Computed values

## single Ca atom on a freestanding hexagonal-phase SiO2 bilayer, pristine
RPBE on r2SCAN+rVV10 geometries results
remark: not checked against measurements
Eb for penetration through the sheet, from the landing site: 1.74 eV

## bare Cu(111), reaction Ru(EtCp)2 → C14H17Ru* + H* (by C-H scission; Ru(EtCp)2 = bis(ethylcyclopentadienyl)ruthenium) at a full inhibitor layer of butanethiol (bound by BuSH → C4H9S* + ½ H2; 6.1 per nm²), less one molecule per cell,, 1.48 nm² cell
r2SCAN+rVV10 results
remark: not checked against measurements; an unconfirmed saddle
TS energy relative to separated reactants: 1.67 eV
transition-state energy relative to the adsorbed state: 2.44 eV
ΔETS, inhibited minus uninhibited surface, each at its best site: 1.71 eV

## CH2CHCHC/Mo(110) adsorption system
rev-vdW-DF2 results
smallest bond length between C of the adsorbate and Mo of the surface: 2.02 Å
smallest bond length between H of the adsorbate and Mo of the surface: 2.05 Å
longest C-C bond length in the adsorbate: 1.51 Å
maximum C-H bond length within the adsorbate: 1.15 Å

## InGaZnO4 (IGZO) (space group P2/m), nitrogen interstitial (N_i), Ga and Zn ordered in rows, charge +1, spin 1, about Cs symmetry, nucleus: O with 1 Ga at 1.93 Å and 3 In at 2.19 to 2.23 Å, 2.66 Å from the atom with the most spin
PBEsol on HSE06 geometries results
remark: this charge is never the stable one
¹⁷O Fermi contact term: -6.54 MHz
anisotropic ¹⁷O hyperfine coupling constant b (A∥ = a + 2b): 1.97 MHz
nuclear quadrupole coupling constant of ¹⁷O: 1.04 MHz
Voronoi atomic spin population ρ: 0.047 electrons

## bare a-HfO2 surface, surface Hf atom (bonded to 7 O; 2.2 Å below the surface's top heavy atom; one of 2 alike)
r2SCAN ΔSCF on r2SCAN+rVV10 geometries results
remark: its lab check passed, but had no case like this; one small patch, and a learned potential made the glass; less sure for a transition metal in a compound
ΔBE(Hf 4f7/2) vs. the substrate peak: 0.25 eV
Hf 4f7/2 initial-state shift vs. the substrate line: 0.23 eV
final-state contribution to the Hf 4f7/2 core-level shift relative to the substrate peak: 0.02 eV

## an isolated pair of neutral Zr and Sb atoms, lowest electronic state found, head-on collision, by centre-of-mass energy
scalar-relativistic CCSD(T) results
remark: not checked against measurements
r_min(E = 1 eV): 2.058 Å
r_min(E = 30 eV): 1.538 Å
r_min(E = 100 eV): 1.229 Å
r_min(E = 300 eV): 0.952 Å
r_min(E = 1000 eV): 0.702 Å
r_min(E = 3000 eV): 0.4971 Å

## silicon (100) surface in the 2×1 reconstruction with one chlorine atom bonded to each dimer atom, surface Si atom (bonded to Cl and 2 Si, and to O of the adsorbate; 1.9 Å below the adsorbate-free surface's top heavy atom) beside reacted EtCOOH (inserted into a surface Si-Si bond), areal coverage of 0.85 per square nanometer
r2SCAN+rVV10 results
remark: other products may be lower
internuclear distance of the silicon-chlorine bond: 2.04 Å
shortest Si–Si bond length: 2.32 Å
longest Si–Si bond: 2.36 Å
surface–adsorbate Si–O bond length: 1.65 Å

## amorphous Al2O3 with 7.2 OH per nm², reaction [C4H10O3P]* + Mo(CO)6 → [C4H10O3P]Mo(CO)5* + CO at a full inhibitor layer of butylphosphonic acid (bound by BuPO3H2 + OH* → PC4H10O3* + H2O; 5.4 per nm²), 1.11 nm² cell, gas at 10 Pa
transition-state theory on rev-vdW-DF2//r2SCAN+rVV10 results
remark: not checked against measurements; a higher saddle may lie on the way; from a constrained structure, not a true saddle; one patch of a glass that a learned potential made; the constraint may raise the top; the reference layer relaxed to a lower form; the slab has a lower form; with estimated vibrations
Arrhenius activation energy referenced to the adsorbed state at 250 °C: 2.48 eV
log10 of the forward rate constant from the adsorbed state (s⁻¹) at 250 °C: -11.6
lg of the reactive collision probability at the surface at 250 °C: -25.3

## ClF3 on α-cristobalite SiO2(101) with 4.9 single silanols per nm², coverage 0.61 per nm², reacted: split into OHF2Cl (with OH from the surface, unbound) and F (on Si), 1 Cl-F bond opened
ωB97M-V//r2SCAN+rVV10 results
remark: the same calculation in r2SCAN+rVV10 missed its lab check; other products may be lower
reactive chemisorption energy, gas-phase reference (negative = exothermic): -0.95 eV

## unimolecular decomposition of GeH2I2(g) to GeHI2(g) and H(g)
CCSD(T)//ωB97X-D3(BJ) results
remark: not checked against measurements
bond strength (BDE, 0 K): 3.27 eV

## adsorbed C2H4 on Al/Ni-terminated NiAl(110)
rev-vdW-DF2 results
remark: this method missed its lab check on binding energies
adsorption free energy in the harmonic approximation at 200 °C and 10 Pa: 0.68 eV
adsorption free energy in the harmonic approximation at 300 °C and 10 Pa: 0.91 eV
adsorption free energy in the harmonic approximation at 400 °C and 10 Pa: 1.14 eV

## reaction RhCp(CO)2* → Rh(cyclo[CCHCHCHCH])(CO)2* + H* on Rh(111) precovered with 1.3 (Cp) per nm², 1.57 nm² of surface per periodic cell
r2SCAN+rVV10//rev-vdW-DF2 results
remark: the same calculation in rev-vdW-DF2 missed its lab check on clean surfaces' barriers; the barrier may be too high, as the path starts above the reactants' lowest state; the slab's lower magnetic state isn't used; the clean surface's value is doubtful
TS energy shift, covered minus clean surface, gas-referenced: 0.05 eV

## gas-phase reaction MoCl5 + C6H5OH → Mo(OC6H5)Cl4 + HCl, second reactant: a molecular model of a phenolic hydroxyl; surface modeled: an oxidised carbon mask, or a resist
ωB97M-V//ωB97X-D3(BJ) results
remark: not checked against measurements
ΔH_rxn at 298 K: -32.2 kJ mol⁻¹
Gibbs free energy of reaction at 100 °C and 1 bar: -22.5 kJ mol⁻¹
Gibbs free energy of reaction at 200 °C and 1 bar: -19.0 kJ mol⁻¹
Gibbs free energy of reaction at 300 °C and 1 bar: -15.4 kJ mol⁻¹
Gibbs free energy of reaction at 400 °C and 1 bar: -11.8 kJ mol⁻¹

## P21/c ZrO2 with 6.25% of the cations replaced by Sc, charge-balanced by O vacancies at 1.56% site concentration, on a (001) polar-phase template at -1% epitaxial strain, in its own energetically favored orientation, one Zr30Sc2O63 quasirandom configuration
DFT-LDA results
remark: not checked against measurements
minimum pseudocubic lattice parameter: 4.965 Å
bpc (apc ≤ bpc ≤ cpc): 5.149 Å
max(apc, bpc, cpc): 5.284 Å

## HfN (space group Fm-3m), randomly placed Ti atoms on Hf sites, 12.0 per 100 lattice sites, or 24% of the Hf sites
r2SCAN on PBEsol geometries results
DOS at EF: 0.33 states/(eV atom)

## gaseous Ru(allyl)2(cod), name: bis(allyl)(1,5-cyclooctadiene)ruthenium
ωB97X-D3(BJ) results
Hirshfeld charge of the ruthenium atom: 0.40 e
Hirshfeld charge on each allyl ligand: -0.12 e
Hirshfeld charge on the 1,5-cyclooctadiene ligand: -0.16 e